Calculated properties

HSE gives a neutral Na vacancy in RbNa₂Cu₃P₂ [R3̄m, no. 166] (32-atom supercell) a computed largest spacing between adjacent energy levels near the Fermi level of 1.334 eV and a computed energy separation between the highest filled and lowest empty states of 0.000 eV.
r2SCAN+D3(BJ) predicts that an isolated sheet of HfZrTaS₆ [Cm, no. 8] (layer count 1) has an average nearest-neighbor distance ⟨dNN⟩ of 2.497 angstrom, a thickness between the outermost atoms of 2.978 angstrom, a lattice parameter along the a axis of 3.543 angstrom and a length of lattice vector b of 18.48 angstrom.
GGA-PBEsol gives the (100) surface of K2CdSiTe4 [I-42m] (4.2 Å film) an ionisation energy of 5.2 eV.
GGA-PBEsol predicts that YbAuIn2 [Cmcm] has a compression modulus of 72 GPa.
HSE gives the (001) surface of Mg3WN3 [Cmcm] (11.1 Å film) a DOS near EF (about ±0.2 eV) of 0.149 states/eV per atom.
r²SCAN gives a C-on-N substitution (next to 3 Al and 3 In) in Sc₂InAlN₄ [R3m, no. 160] (1/16 substitution) a lattice parameter along the a axis of 3.146 angstrom, a length of lattice vector c of 30.84 angstrom, a ⟨d⟩ from the doped site to its 6 NNs of 2.232 angstrom and a relative change in volume per atom of 0.879 %.
HSEsol predicts that the (10-10) surface of NaIrS2 [P-3m1] (9.4 Å film) (remark: doubtful: it includes the strain energy of another functional's geometry) has a γ_surf of 1.0 J/m2.
PBEsol+DMFT predicts that neutral Nb on the Ta site (site 2 of 2) in Ta₂Nb₃VC₃ [P3m1, no. 156] (36-atom supercell) has a largest long-lived d-shell local moment in the paramagnetic state of 0.161 Bohr magnetons and a largest instantaneous d-shell moment m_inst of 1.785 Bohr magnetons.
HSE predicts that a (112̄0)-oriented YTlSSe surface [P6₃mc, no. 186] (film 10.1 angstroms in thickness) has an ionisation energy of 4.6 eV.
HSE predicts that a neutral W vacancy in Nb₆WZn [I4/mmm, no. 139] (32-atom supercell) has a DOS near EF (about ±0.4 eV) of 0.837 states/eV per atom.
LDA gives Sb substituting for Ta (next to 3 S and 3 Se) in Ta2Mo2S5Se3 [P3m1] (1 in 6) a DOS near EF (about ±0.4 eV) of 0.334 states/eV per atom.
GGA-PBEsol gives an As-on-Si substitution (next to 5 Ni, 2 Pd and 2 Pt) in PtPd₂Ni₅Si₄ [Pm, no. 6] (1/8 substitution) an energy of substitution of 1.2 eV.
r2SCAN+SOC predicts that a Cd-on-Ca substitution in Sr₂CaAu₂ [P4/mbm, no. 127] (1/6 substitution) has a DOS near EF (about ±0.4 eV) of 0.584 states/eV per atom.
PET-MAD-S 1.6 (machine-learned potential) predicts that TaNb₃W₃ [Cmcm, no. 63] has an average volume per atom of 17 Å^3/atom.
GGA-PBEsol gives a Rh-on-Zn substitution in zinc-blende ZnTe (1/16 substitution) a lattice parameter along the a axis of 6.058 angstrom, a ⟨d⟩ from the doped site to its 4 NNs of 2.587 angstrom and a relative change in volume per atom of -0.362 %.
LDA gives a (100)-oriented RuZn₃ surface [I4/mmm, no. 139] (film 5.6 angstroms in thickness) a DOS near EF (about ±0.2 eV) of 0.844 states/eV per atom.